First-principles data

Crystal, System, Theory, Remark, "Infrared intensity I⊥ (per cell, field perpendicular to the surface plane) [km/mol]"
amorphous SiO2 with 4.1 OH per nm², "band of the scissor of CH2 bonded to C and O (mixed with the antisymmetric deformation of CH3 bonded to C; one mode per cell) at the reacting site after the step O-H* + SiMe3(OEt) → O-SiMe2(OEt)* + CH4, 1.5 nm² cell", rev-vdW-DF2, "not checked against measurements; one small patch, and a learned potential made the glass; the product may have lower forms", 0.9